DFT results

optB88-vdW//r2SCAN+rVV10 run on bare Ru(0001), reaction Ru(EtCp)2 → C14H17Ru* + H* (by C-H scission; Ru(EtCp)2 = bis(ethylcyclopentadienyl)ruthenium) at a full inhibitor layer of p-toluidine (bound by toluidine → C7H8N* + ½ H2; 1.9 per nm²), less one molecule per cell,, 1.57 nm² cell (remark: not checked against measurements) finished: ΔE, separated reactants → adsorbed products = -1.65 eV
transition-state theory on rev-vdW-DF2//r2SCAN+rVV10 run on clean W(110) surface, reaction Mo(NMe2)4 → Mo(NMe2)3* + NMe2* (Mo(NMe2)4 = tetrakis(dimethylamido)molybdenum) at a full inhibitor layer of butanethiol (bound by BuSH → C4H9S* + ½ H2; 6.1 per nm²), 1.48 nm² supercell, gas pressure 10 Pa (remark: not checked against measurements; a surface atom is drawn up, over an unknown barrier; from a constrained structure, not a true saddle; the final products' energy is unknown; with estimated vibrations) finished: log10(r_net / s⁻¹) per site at 150 °C, competing reactions neglected = -110.6, log10(r_net / s⁻¹) per site at 250 °C, competing reactions neglected = -90.6, log10(r_net / s⁻¹) per site at 350 °C, competing reactions neglected = -77.1
r2SCAN+rVV10 run on OH-terminated amorphous SiO₂ (4.1 OH nm⁻²), bis(ethylcyclopentadienyl)ruthenium adsorbed on a full inhibitor layer of (dimethylamino)dimethyl(3,3,3-trifluoropropyl)silane (bound by SiMe2(C2H4CF3)(NMe2) + H* → SiC5H10F3* + C2H7N; 2.1 per nm²), less one molecule per cell,, 1.45 nm² supercell (remark: one patch of a glass that a learned potential made; the slab has a lower form) finished: d_min(Ru_molecule–H_surface) = 2.60 angstrom, vertical position of the precursor's Ru atom relative to the topmost non-hydrogen atom of the unperturbed layer, positive above = -2.1 angstrom, Bader charge of the adsorbate = 0.07 e
ωB97M-V//r2SCAN+rVV10 run on a-Si₃N₄ with 4.3 NH₂/nm² and 4.3 NH/nm², bis(ethylcyclopentadienyl)ruthenium adsorbed on a full inhibitor layer of phenol (bound by phenol → C6H5O* + H*; 1.7 per nm²), less one molecule per cell,, 1.16 nm² supercell (remark: not checked against measurements; one patch of a glass that a learned potential made; the slab has a lower form) finished: molecular ΔE_ads (negative for binding) = -1.36 eV